Calculated properties

band alignment (HSE06, as a correction to r²SCAN+rVV10) gives the (101) surface of KSb (P212121) (against: water) a margin for making hydrogen at pH 7 by HSE06 of 2.38 eV, a margin for making oxygen at pH 7 by HSE06 of -2.43 eV and a limiting margin for splitting neutral water by HSE06 of -2.43 eV.